With HSE06-D3(BJ)//r2SCAN+rVV10, we obtain for the reaction I* + H* → HI(g) (recombinative desorption) at neighbouring atoms of two dimers in one row (Si-I and Ge-H) on otherwise hydrogen-terminated Si(001)-2×1 surface (in-plane supercell area of 2.36 nm²) (remark: r2SCAN+rVV10 missed its lab check on barriers; no saddle was found) an activation energy of 3.10 eV. Calculations on the etch step (*O)SiF(CH3)2 + HF(g) → *OH + SiF2(CH3)2(g) (HF breaking the last Si-O back bond) on (101)-oriented α-cristobalite SiO$_{2}$ with 4.9 single surface silanol groups per square nanometer (simulation cell of 1.63 nm²) with HSE06-D3(BJ)//r2SCAN+rVV10 with a CCSD(T) cluster correction (remark: r2SCAN+rVV10 missed its lab check on barriers) yield an activation barrier relative to the adsorbed reactants of 1.42 eV, a transition-state energy relative to the separated reactants of 0.80 eV and a reverse activation barrier with respect to the adsorbed final state of 1.23 eV. Calculations on the reaction O-H* + AlEt3 → O-AlEt2* + C2H6 (first ligand exchange) on hydroxylated (0001) surface of hexagonal La$_{2}$O$_{3}$ with 10.0 OH groups per nm² (A = 1.20 nm² per surface cell) with rev-vdW-DF2//r2SCAN+rVV10 (remark: r2SCAN+rVV10 missed its lab check on barriers) yield an activation barrier relative to the adsorbed state of 0.59 eV, a transition-state energy relative to the separated reactants of -1.53 eV and an E$_{b}$,rev referenced to the adsorbed products of 1.91 eV. With rev-vdW-DF2//r2SCAN+rVV10, we obtain for the reaction SiH3Cl(g) → SiH2Cl* + H* (dissociative adsorption) at facing atoms of two dimer rows (bare Si and bare Si) on (001)-oriented silicon with a clean 2×1 surface (in-plane supercell area of 2.36 nm²) (remark: r2SCAN+rVV10 missed its lab check on barriers) an energy barrier relative to the adsorbed reactants of 0.14 eV and an overall barrier height, max(E$_{j}$ − E$_{i}$) over all states i and later states j of 0.14 eV. With HSE06-D3(BJ)//r2SCAN+rVV10, we obtain for the reaction S-H* + AlMe3 → S-AlMe2* + CH4 (first ligand exchange) on zinc-blende ZnS(110) with 2/3 ML molecular H$_{2}$S and 1/3 ML dissociated H$_{2}$S (SH + H), ML counted per top Zn (A = 1.22 nm² per surface cell) (remark: r2SCAN+rVV10 missed its lab check on barriers; the reference surface relaxed to a lower form) an activation barrier relative to the adsorbed state of 0.31 eV, a transition-state energy relative to the separated reactants of -0.76 eV and an E$_{b}$,rev referenced to the adsorbed products of 2.04 eV. Calculations on the etch step (*N)2(*NH)SiCl + HCl(g) → (*N)(*NH)SiCl2 + *NH (HCl breaking the Si-N back bond (to *N)) on β-Si$_{3}$N$_{4}$(0001) with 6.0 × 10¹⁴ Cl/cm² and 6.0 × 10¹⁴ NH/cm² (simulation cell of 1.50 nm²) with r2SCAN+rVV10 (remark: this method missed its lab check on barriers; a higher saddle may lie on the way; the saddle covers only a later part of the step; the saddle may be that of another motion) yield an activation barrier relative to the adsorbed reactants of 2.74 eV and a transition-state energy relative to the separated reactants of 2.57 eV. Calculations on the reaction H(g) + SiH2Cl* → SiH2* + HCl(g) (abstraction by a radical) at a surface Si atom on otherwise H-terminated 4H-SiC(0001) (H on an adjacent Si, 0.98 nm² surface cell) with HSE06-D3(BJ)//r2SCAN+rVV10 (remark: r2SCAN+rVV10 missed its lab check on barriers) yield an activation barrier relative to the adsorbed state of 0.45 eV, a transition-state energy relative to the separated reactants of 0.45 eV, an E$_{b}$,rev referenced to the adsorbed products of 0.74 eV and an effective energy barrier including the desorption step (largest climb from any state to any later state) of 0.45 eV. Calculations on the reaction Si2H6(g) → SiH3* + SiH3* (dissociative adsorption; SiH3 goes to the Sb atom and SiH3 to the Ga atom) at two bonded surface atoms (bare Ga and bare Sb) on GaSb(110) clean surface (A = 1.58 nm² per surface cell) with HSE06-D3(BJ)//r2SCAN+rVV10 (remark: r2SCAN+rVV10 missed its lab check on barriers) yield an activation barrier relative to the adsorbed state of 1.54 eV, a transition-state energy relative to the separated reactants of 0.74 eV, a barrier for the reverse reaction of 1.91 eV and an energetic span δE, max(E$_{j}$ − E$_{i}$) with state j after state i of 1.54 eV. With RPBE//r2SCAN+rVV10, we obtain for the reaction O-H* + AlMe2(OiPr) → O-AlMe(OiPr)* + CH4 (first ligand exchange) on hydroxylated m-ZrO$_{2}$($\bar{1}$11) with 4.5 bridging OH per nm² (in-plane supercell area of 1.33 nm²) (remark: r2SCAN+rVV10 missed its lab check on barriers) an energy barrier relative to the adsorbed reactants of 0.57 eV, a transition-state energy relative to the separated reactants of -0.40 eV and a reverse activation barrier E$_{a}$,r with respect to the adsorbed products of 2.11 eV. Calculations on the reaction PH3(g) + CH3* → PH2* + CH4(g) (exchange with a surface group; the molecule's H atom bonds to the surface group's C atom, and the rest of the molecule stays on the surface) at a surface Ga atom on otherwise bare GaP(110) surface (H on an adjacent P atom, 1.25 nm² surface cell) with rev-vdW-DF2//r2SCAN+rVV10 (remark: not checked against measurements) yield an energy barrier relative to the adsorbed reactants of 1.10 eV, a transition-state energy relative to the separated reactants of 0.28 eV and a reverse activation barrier E$_{a}$,r with respect to the adsorbed products of 1.17 eV. Calculations on the etch step (*Ge)2(*GeH)GeF + HCl(g) → (*Ge)2GeClF + *GeH2 (HCl breaking the Ge-Ge dimer bond) on (100) germanium with a 2×1 dimer reconstruction and every dimer atom singly H-terminated (simulation cell of 1.28 nm²) with HSE06-D3(BJ)//r2SCAN+rVV10 with a ωB97M-V cluster correction (remark: r2SCAN+rVV10 missed its lab check on barriers) yield an activation barrier relative to the adsorbed reactants of 1.76 eV. With ωB97M-V//r2SCAN+rVV10, we obtain for the etch step *GaCl + *N + HF(g) + HF(g) → *GaCl-F + *N-H + HF(g), where F is shared with Ga and Ga (HF splitting its H-F bond over GaCl and N, with a second HF as the proton's relay) on GaN(0001), with three Cl for every four top Ga atoms (at a site where one N atom starts bonded to Ga at 1.93, Ga at 1.94, Ga at 1.95, Ga at 1.98 Å, 1.05 nm² cell) (remark: not checked against measurements; a higher saddle may lie on the way; other bonds change too; the polar slab has an unscreened field; the saddle covers only a later part of the step) an activation barrier relative to the adsorbed state of 1.89 eV, a transition-state energy relative to the separated reactants of 0.92 eV and an overall activation barrier including product desorption (maximum energy increase from any state to a subsequent one) of 1.89 eV. With HSE06-D3(BJ)//r2SCAN+rVV10 with a CCSD(T) cluster correction, we obtain for the reaction NH2(g) + H* → NH3(g) (abstraction by a radical) at a surface C atom on H-covered diamond(110) (1.07 nm² cell) (remark: r2SCAN+rVV10 missed its lab check on barriers) an activation barrier relative to the adsorbed state of 0.35 eV, a transition-state energy relative to the separated reactants of 0.22 eV, an E$_{b}$,rev referenced to the adsorbed products of 0.91 eV and an effective energy barrier including the desorption step (largest climb from any state to any later state) of 0.35 eV. With RPBE//r2SCAN+rVV10, we obtain for the reaction AsHC(CH3)3* → AsH* + H* + CH2C(CH3)2(g) (β-hydride elimination; the group's β H atom goes to a surface P atom that is bonded to its site) at two bonded surface atoms (In-AsHC(CH3)3 and P-H) on otherwise adsorbate-free InP(110) surface (A = 1.47 nm² per surface cell) (remark: not checked against measurements; a lower path may exist) an activation energy of 2.33 eV and an E$_{b}$,rev referenced to the adsorbed products of 0.80 eV. With r2SCAN+rVV10, we obtain for the reaction PH2C(CH3)3(g) → PHC(CH3)3* + H* (dissociative adsorption) at the two atoms of one dimer (bare As and bare As) on bare AlAs(001)-c(4×4)β (dimer in the middle of its block, 1.28 nm² surface cell) (remark: this method missed its lab check on barriers) an energy barrier relative to the adsorbed reactants of 1.88 eV, a transition-state energy relative to the separated reactants of 1.42 eV and an overall barrier height, max(E$_{j}$ − E$_{i}$) over all states i and later states j of 1.88 eV. With r2SCAN+rVV10, we obtain for the etch step CF3I(g) → CF3 (on 1 O and 1 Ti) + I (on 1 Ti) (CF3I breaking its C-I bond) on bare anatase TiO2(101) (1.16 nm² cell) (remark: not checked against measurements) an activation barrier relative to the adsorbed reactants of 2.15 eV, a transition-state energy relative to the separated reactants of 1.58 eV, a reverse activation barrier of 2.99 eV and an overall barrier height (largest energy of any state relative to any preceding state) of 2.15 eV. Calculations on the reaction HCl(g) → Cl* + H* (dissociative adsorption; Cl goes to the In adatom and H to the In rest atom) at an adatom and the nearest rest atom (bare In and bare In) on clean InN(0001)-2×2 with In adatoms (1.30 nm² cell) with r2SCAN+rVV10 (remark: this method missed its lab check on barriers; a barrierless path may exist; the path was followed in a higher electronic state; the surface has already gained unpaired spins) yield an activation barrier relative to the adsorbed state of 0.07 eV. Calculations on the etch step (*N)(*O)2Si(NH2) + HF(g) → (*N)(*O)SiF(NH2) + *OH (HF breaking the Si-O back bond, with a neighbouring group of the surface as the proton's relay) on amorphous Si$_{2}$N$_{2}$O terminated with 1.7 NH$_{2}$, 3.4 OH and 3.4 NH groups per nm² (Si site, starting coordination 2 O (1.63, 1.64 Å) + 2 N (1.71, 1.72 Å), rupture of the 1.63 Å bond, lateral cell area 1.18 nm²) with RPBE//r2SCAN+rVV10 (remark: r2SCAN+rVV10 missed its lab check on barriers; its edge-sharing tetrahedra may be unusually reactive; one patch of a glass that a learned potential made; one site of one small amorphous model; the surface is metastable, as it has a lower form) yield an activation barrier relative to the adsorbed reactants of 1.84 eV, a transition-state energy relative to the separated reactants of 1.24 eV and a reverse activation barrier of 1.09 eV. With RPBE//r2SCAN+rVV10, we obtain for the ligand transfer F* + AlH(CH3)2 → H* + AlF(CH3)2, which hands H to a top Al atom (originally bonded to 4 F and 2 O) on amorphous form of AlOF (surface area of 1.39 nm² per cell) (remark: r2SCAN+rVV10 missed its lab check on barriers; a higher saddle may lie on the way; a lower path may exist; one site of one small amorphous model; the barrier may be largely the molecule's release from another site; the saddle may be that of another motion; the starting site has a lower form) an activation barrier relative to the adsorbed state of 1.43 eV, a transition-state energy relative to the separated reactants of 0.62 eV and a reverse barrier height referenced to the adsorbed products of 1.19 eV. Calculations on the reaction O-H* + Sb(OEt)3 → O-Sb(OEt)2* + EtOH (first ligand exchange) on hydroxylated α-Al$_{2}$O$_{3}$ substrate, (0001) face, bridging OH site density 15.3 nm⁻² (A = 1.37 nm² per surface cell) with rev-vdW-DF2//r2SCAN+rVV10 (remark: r2SCAN+rVV10 missed its lab check on barriers) yield a forward barrier, highest climb from a minimum to a saddle point of 0.62 eV, a transition-state energy relative to the separated reactants of -0.53 eV, a back-reaction barrier (largest minimum-to-saddle climb) of 0.00 eV and an effective energy barrier including the desorption step (largest climb from any state to any later state) of 0.66 eV. With rev-vdW-DF2//r2SCAN+rVV10, we obtain for the ligand transfer F* + Sn(acac)2 → acac* + SnF(acac), which hands acac to a top Ca atom (originally bonded to 7 F) on (111) CaF$_{2}$ surface (surface area of 1.52 nm² per cell) (remark: r2SCAN+rVV10 missed its lab check on barriers; a higher saddle may lie on the way; a lower path may exist) an activation barrier relative to the adsorbed state of 0.73 eV, a transition-state energy relative to the separated reactants of -0.10 eV, a reverse barrier height referenced to the adsorbed products of 0.74 eV and an overall activation barrier including product desorption (maximum energy increase from any state to a subsequent one) of 1.15 eV. Calculations on the reaction Ti-O + H2 → Ti-H + H-O of one molecule with one Ti-O bond in vitreous SrTiO$_{3}$ (at one 1.84 Å bond picked for a low product, with the attacked Ti bonded to 5 O, and the leaving O to 1 Ti and 4 Sr at angles of 89°, 95°, 105° and 159° to the bond) with PBE0-D3(BJ) on r2SCAN+rVV10 geometries (remark: barely checked against measurements; a learned potential made the glass; other bonds change too; probably about 0.2 eV too low, to judge by coupled cluster on molecules; the search is unsure in glasses with a metal; reducing the cations instead may be far more favourable; includes the molecule's move from another atom, where it may react more easily; the attacked bond doesn't fully break) yield an activation barrier ΔE‡ referenced to the molecule's most stable precursor state at the bond of 0.90 eV. With rev-vdW-DF2 on r2SCAN+rVV10 geometries, we obtain for the reaction B-C + HBr → B-Br + H-C of one molecule with one B-C bond in amorphous SiBCN with 8 at.% H (Si$_{28}$B$_{24}$N$_{54}$C$_{8}$H$_{10}$ model) (at the bond with the lowest-energy activated complex found) (remark: barely checked against measurements; the glass is a bond-switching model; this glass's gap and easiest reactions may be those of defects; probably about 0.2 eV too low, to judge by coupled cluster on molecules; the molecule may have easier ways to react) an activation barrier ΔE‡ referenced to the molecule's most stable precursor state at the bond of 2.15 eV. With rev-vdW-DF2 on r2SCAN+rVV10 geometries, we obtain for the reaction Si-O + NH3 → Si-NH2 + H-O of one molecule with one Si-O bond in amorphous TiSi2O6 (at the bond with the lowest transition state found) (remark: barely checked against measurements; a learned potential made the glass; probably about 0.2 eV too low, to judge by coupled cluster on molecules; the search is unsure in glasses with a metal; includes the molecule's move from another atom, where it may react more easily) an activation barrier ΔE‡ referenced to the molecule's most stable precursor state at the bond of 0.97 eV.